{"formula": "amorphous SiO2 with 4.1 OH/nm²", "case": "reaction O-[C4H12NSi]* + HfCpCl3 → O-Hf(C5H5)Cl2* + [C4H12NSi]Cl (HfCpCl3 = trichloro(cyclopentadienyl)hafnium) at a full inhibitor layer of bis(dimethylamino)dimethylsilane (bound by SiMe2(NMe2)2 + H* → SiC4H12N* + C2H7N; 2.1 per nm²), cell footprint 1.45 nm²", "xc": "r²SCAN+rVV10", "remark": "not checked against measurements; one patch of a glass that a learned potential made; the slab has a lower form", "ΔE‡ relative to the separated reactants [eV]": 1.55, "reaction barrier from the adsorbed state [eV]": 2.32, "ΔE, separated reactants → adsorbed products [eV]": 0.87, "reaction energy from the separated reactants to the separated products [eV]": 0.26}
{"formula": "amorphous Si3N4 surface with 4.3 NH2 nm⁻² and 4.3 NH nm⁻²", "case": "reaction Mo(CO)6 → MoC6O6(NH2)* (in which the surface's Si-N bond parts, with what it took from the surface in brackets) at a full inhibitor layer of HCOOH (bound by HCOOH + NH2* → CHO2* + NH3; 4.3 per nm²), less one molecule per cell,, cell footprint 1.16 nm²", "xc": "optB88-vdW//r²SCAN+rVV10", "remark": "not checked against measurements; an unconfirmed saddle; its edge-sharing tetrahedra may be unusually reactive; one patch of a glass that a learned potential made; the slab has a lower form", "ΔE‡ relative to the separated reactants [eV]": 0.61, "reaction barrier from the adsorbed state [eV]": 1.38, "inhibitor-induced shift in transition-state energy (inhibited minus uninhibited surface, each at its best site) [eV]": -0.29}
{"formula": "bare Ru(0001)", "case": "reaction [C2H3O2]* + MoCl5 → Cl* + [C2H3O2]MoCl4* at a full inhibitor layer of acetic acid (bound by AcOH → C2H3O2* + ½ H2; 7.6 per nm²), less one molecule per cell,, 1.57 nm² cell", "xc": "optB88-vdW//r²SCAN+rVV10", "remark": "not checked against measurements; from a constrained structure, not a true saddle; the top may be a constrained point on the way into the layer", "ΔE‡ relative to the separated reactants [eV]": -0.71}